Computed values

Nb on C's site in 3C-SiC (F-43m) (charge +3, Nb relaxed off the site, like an interstitial beside a vacancy) was studied in r²SCAN + T-matrix (remark: not checked against measurements; the defect's scattering is probably a little low; a charged defect's resonance can depend on the cell's size), where its lowest-lying phonon scattering resonance frequency, phase-shift derived, sharp or broad equals 4.7 THz.